Computed values

r2SCAN+rVV10 gives DyH$_{2}$I$_{4}$Nd (P$\bar{6}$m2, no. 187) a formation enthalpy of -1.42 eV atom⁻¹.